Simulation summary

[DFT-PBE] ScInN2 (space group Pmm2), +1.5% biaxial strain in the (001) plane: mean electron effective mass = 0.19 m_e